Simulation summary

Compound & Space group & Functional & Remark & Result \\
\hline
Ca2MoFeSi2 & P-4m2 & optB88-vdW & doubtful: it includes the strain energy of another functional's geometry & formation energy -0.3 eV/atom \\
lithium hexafluoromolybdate(IV) & P4_2/mnm, No. 136 & PBE+U & - & maximum spin magnetic moment on a single atom 1.076 μB \\
Lu2Ni2O5 & Pbam, No. 55 & PBE+U & - & formation energy -2.6 eV/atom \\
half-Heusler hafnium nickel tin & F-43m, No. 216 & PET-OMat-S (machine-learned potential) & - & B_0 132 GPa \\